ordered K2Cd0.5Zn0.5Ge in C2/m; HSE06; calculated smallest direct band-gap energy E_g,dir: 0.89 eV; calculated E_g^SOC: 0.53 eV
NaLuSe2 in R-3m; HSE06; calculated smallest direct band-gap energy E_g,dir: 3.92 eV; calculated E_g^SOC: 2.53 eV; calculated SOC-corrected minimum direct gap: 3.79 eV
ZnFe2(SeO3)4 in Pc; HSE06; calculated smallest direct band-gap energy E_g,dir: 3.50 eV
Ag2MnGeS4 in I-4; HSE06; calculated smallest direct band-gap energy E_g,dir: 2.32 eV
cubic NpP2O7; r²SCAN; calculated smallest direct band-gap energy E_g,dir: 1.79 eV; calculated E_g^SOC: 1.60 eV
UTiSe4 in P2/m; HSE06; calculated smallest direct band-gap energy E_g,dir: 0.85 eV
SrMg2MoN4 in Pmn21; HSE06; calculated smallest direct band-gap energy E_g,dir: 4.17 eV; calculated E_g^SOC: 3.96 eV
barium diselenide in Cm; HSE06; calculated smallest direct band-gap energy E_g,dir: 2.01 eV; calculated E_g^SOC: 1.97 eV
Rb2LaScS4 in P2/m; HSE06; calculated smallest direct band-gap energy E_g,dir: 2.97 eV; calculated E_g^SOC: 2.95 eV
TlVSbI6 in P312; HSE06; calculated smallest direct band-gap energy E_g,dir: 2.55 eV; calculated E_g^SOC: 2.19 eV
KUO3I in P21/m; HSE06; calculated smallest direct band-gap energy E_g,dir: 2.57 eV; calculated E_g^SOC: 2.00 eV; calculated SOC-corrected minimum direct gap: 2.00 eV
SrCaLaSbO6 in Pc; HSE06; calculated smallest direct band-gap energy E_g,dir: 5.90 eV; calculated E_g^SOC: 5.72 eV; calculated SOC-corrected minimum direct gap: 5.91 eV